We ran r²SCAN on AlSb containing 10^18.7 Zn atoms/cm³, grown at 520 °C and anion richness 0.5 (0 = anion-poor, 1 = anion-rich) and found that its log10 of the free hole concentration p in cm⁻³ is 18.70 and its solute supersaturation Δμ is -0.438 eV.
We ran DFT (r2SCAN) on Er2Pt (space group Pnma) (remark: 4f levels left out) and found that its calculated band gap Eg is 0.0 eV.
We ran PBE-D4 on the dabco-pillared Cu₂ bis(acetylenedicarboxylate) framework and found that its host–guest binding energy for CF₄ is 19.9 kJ/mol, its host–guest binding energy for NF₃ is 17.0 kJ/mol, its largest included sphere diameter is 6.89 Å and its PLD is 5.8 Å.
When tetragonal ScFe₄Al₈ (space group I4/mmm) is calculated with DFT (r2SCAN), the formation enthalpy is -0.4 eV/atom.